Calculated properties

crystal; space group; functional; remark; result
TiPaCl₆; C2/m, monoclinic; r2SCAN+U+rVV10; -; "in-plane electron mass 3.0 m₀; density of states effective mass for electrons 7.5 m₀; effective density of states in the conduction band at 300 K 5.1e+20 cm⁻³; energy of the next same-spin conduction band above the lowest conduction band 0.02 eV; energy of the opposite-spin conduction band minimum above the CBM 0.47 eV; hole eff. mass 33 m₀"
LiNp2F8; C2/m; r2SCAN meta-GGA; -; DOS at the Fermi level (SOC included) 0.68 per eV per atom
Hf₂ScSb; Cmcm, orthorhombic; r2SCAN meta-GGA; -; "Sb quadrupolar coupling constant C_Q (absolute value) 8.53 MHz; frequency of the uppermost Sb NQR line 2.56 MHz"
LaBa; P4/nmm, tetragonal; r2SCAN meta-GGA; -; "lightness in the CIE L*a*b* color space 81; a* value 1; b* 0.00; CIELAB chroma C* 1"
hexagonal CuS; -; r2SCAN meta-GGA; -; "λ_dip (reflectance) 660 nm; R at the reflectance dip 11 %"
Ir5B4; P63/mmc; r2SCAN meta-GGA; -; "average QTAIM atomic volume of Ir 15.3 Å3; average QTAIM atomic volume of B 5.9 Å3"
TaAlEuO₅; C2/c, monoclinic; r2SCAN meta-GGA; -; volume per atom 13.2 Å³/atom
PaLaSr₂As₄; P2/m, monoclinic; r2SCAN+rVV10; -; "average QTAIM atomic volume of Sr 20.0 Å3; average QTAIM atomic volume of La 22.5 Å3; average QTAIM atomic volume of Pa 22.0 Å3; average QTAIM atomic volume of As 36.6 Å3"
Sn₂ZnIrSr; P4/nmm, tetragonal; r2SCAN meta-GGA; -; density ρ 8.28 g cm⁻³
La3RhIn3Pb2; P-62m; r2SCAN meta-GGA; -; average imaginary part of the interband relative permittivity (800–2500 nm) 25
ZnRh₄Zr₂Sc; R3̄m, rhombohedral; r2SCAN meta-GGA; elastically unstable; "elastic modulus c11 236 GPa; elastic modulus c12 164 GPa; elastic modulus c13 130 GPa; elastic modulus c33 264 GPa; elastic modulus c44 8.7 GPa; elastic modulus c14 -37.2 GPa"
Heusler InAu₂La; Fm3̄m, cubic; r2SCAN meta-GGA; -; volume per atom 23.3 Å³/atom
Ta4AuC2As; P-6m2; r2SCAN meta-GGA; -; volume per atom 14.5 Å³/atom
Ca2GaRuO6; P21/c; r2SCAN meta-GGA; -; "2p orbital population per O atom (occupied states) 5.0; occupied O 2p band center relative to the valence band maximum -2.91 eV"
PtV₃C; Imma, orthorhombic; r2SCAN meta-GGA; -; "lightness in the CIE L*a*b* color space 78; a* value 3; b* -2; CIELAB chroma C* 4"
RhLa₂Si₃; P6/mmm, hexagonal; r2SCAN meta-GGA; -; "rhodium electric field gradient (V_zz) 15.8 ×10²¹ V/m²; electric field gradient asymmetry η at the rhodium nucleus 0.00; silicon electric field gradient (V_zz) 1.77 ×10²¹ V/m²; electric field gradient asymmetry η at the silicon nucleus 0.89"